Computed values

| Compound | Symmetry | Method | d(log moment)/d(log volume) | Modulus of hydrostatic compression [GPa] |
|---|---|---|---|---|
| CoSn3 | Cmce | DFT (r2SCAN) | 4.67 | 46.9 |
| FeCo6Pt | C2/m | DFT (r2SCAN) | 0.47 | 200 |
| NbFe4Zn | F-43m | DFT (r2SCAN) | 1.48 | 155 |
| TaVSi | P-62m | DFT (r2SCAN) | 1.53 | 206 |
| CrFe4Ir | F-43m | DFT (r2SCAN) | 0.77 | 175 |
| Ba4Sr3 | I4/mmm | DFT (r2SCAN) | -0.04 | 10.1 |
| CuInCr4S8 | F-43m | DFT (r2SCAN) | 0.44 | 91.8 |
| BaCa3Cu | Pm-3m | DFT (r2SCAN) | 0.18 | 20.0 |
| CeAu4Si2 | Cmmm | DFT (r2SCAN) | 0.58 | 115 |
| CoIr2Pt | P4mm | DFT (r2SCAN) | 0.98 | 281 |
| Co10SnB3 | Fm-3m | DFT (r2SCAN) | 1.33 | 227 |
| MnPS | P21/c | DFT (r2SCAN) | 1.22 | 105 |